DFT results

RhCu2Al (#216) by hybrid DFT (HSE06) => formation energy from the elements -0.47 eV atom⁻¹
ordered Cs0.5Rb1.5TlAgTe2 (#6) by OFR2 => formation energy from the elements -0.68 eV atom⁻¹
Hf2Ge (#140) by MACE-MPA-0 (machine-learned potential) => formation energy from the elements -0.65 eV atom⁻¹
Al4PAsSb2 (R3m) by DFT (r2SCAN) => formation energy from the elements -0.41 eV atom⁻¹
Pd7PtB4 (Cm) by DFT (LDA) (remark: doubtful: it includes the strain energy of another functional's geometry) => formation energy from the elements -0.27 eV atom⁻¹
SrScIn (#129) by DFT (r2SCAN) => formation energy from the elements -0.45 eV atom⁻¹
AuIn2AsTe2 (I-4m2) by hybrid DFT (HSE06) => formation energy from the elements -0.34 eV atom⁻¹
Rb2HfClBr5 (#107) by PET-OMAD-S (machine-learned potential) => formation energy from the elements -1.81 eV atom⁻¹
CdGe2Br6 (#12) by SCAN+rVV10 => formation energy from the elements -0.90 eV atom⁻¹
LaNb2Al4 (#139) by TPSS => formation energy from the elements -0.36 eV atom⁻¹
WPt2Cu (#123) by DFT (r2SCAN) => formation energy from the elements -0.27 eV atom⁻¹
Bi4O4TeSe (Cmmm) by hybrid DFT (HSE06) (remark: doubtful: it includes the strain energy of another functional's geometry) => formation energy from the elements -0.89 eV atom⁻¹
La2Si3 (#44) by DFT-PBEsol => formation energy from the elements -0.67 eV atom⁻¹
FrCs2I3Cl6 (C2/m) by PET-MAD-S 1.6 (machine-learned potential) => formation energy from the elements -1.40 eV atom⁻¹
GeSb4STe6 (P-3m1) by DFT (r2SCAN) (remark: doubtful: it includes the strain energy of another functional's geometry) => formation energy from the elements -0.13 eV atom⁻¹
Hf2AgCu (#99) by PET-MAD-S 1.6 (machine-learned potential) => formation energy from the elements -0.11 eV atom⁻¹